First-principles data

Compound	Symmetry	Method	Remark	Net moment [μB per atom]
Ba7Al16SnO32	P3	r2SCAN0	-	0.0
Dy5Ni2Sb	I4/mcm	r2SCAN+rVV10	4f moments left out	0.0
Mg4GaAl3Cr4S16	P2/m	r²SCAN	-	0.0
Ca5Ga2N4	Cmce	r²SCAN	the magnetic order is undecided	0.1